Crystal	System	Functional	Remark	Classical hole-capture energy barrier from the crossing of the configuration-coordinate curves, initial charge -1 [eV]
4H-silicon carbide	Si–H complex (Si_C–H_i), k-type C site, M = 1 μB (q = 0), M = 0 μB (q = -1), metastable structure at q = 0	HISS	one charge is never the lowest (negative U); from an extrapolated curve; such barriers missed their lab check, and real ones can be far lower	2.46